Task: estimate the M08-SO result for cubic SnCa₂ [Fm3̄m].
Answer: calculated electronic band gap 2.7 eV
In the lab, SnCa2 (Pnma) shows a band gap of 0.9 eV (298 K).

Task: estimate the HISS result for MgS [P42/mnm].
Answer: calculated electronic band gap 5.0 eV

Q: What does HSE06 give for tetragonal ordered HgSe₀.₄Te₀.₆ [I4̄m2] (at the lattice parameters of Cd₅Se₂Te₃)?
A: The calculated electronic band gap is 0.0 eV.

Q: What does PBEsol+DMFT give for tetragonal Co₂ZrHfAs₂ [P4̄m2]?
A: The calculated electronic band gap is 1.1 eV.

Task: estimate the PBEsol result for rhombohedral ScYSb₂ [R3̄m].
Answer: calculated electronic band gap 0.0 eV

Task: estimate the HSE06+D3(BJ) result for monoclinic Sb₄SSeTe₄ [Pm].
Answer: calculated electronic band gap 0.7 eV

Task: estimate the HSEsol result for PbSnS3 [C2/m] (on the lattice of BaSnS3).
Answer: calculated electronic band gap 1.2 eV
In the lab, unstrained PbSnS3 (orthorhombic, Pnma) shows a band gap of 1.05 eV.

Task: estimate the GAM result for trigonal Al₂W₃Ti₃C₄ [P3m1].
Answer: calculated electronic band gap 0.0 eV